First-principles data

formula, symmetry, case, functional, result, observed
tetragonal ThNI, P4/nmm, -, HSE06, calculated band gap of the monolayer 3.84 eV, -
type-I clathrate Si, Pm3̄n, "(100) slab, outermost layer 6 Si, subsurface 2 Si and, on the other side, outermost layer 2 Si, subsurface 4 Si", r2SCAN, averaged surface energy E_surf 1.26 J/m²; average isotropic surface stress (positive = tensile) 0.2 N/m, "Si (diamond, Fd-3m): surface energy = 1.36 J/m² (single crystal, (100) face)"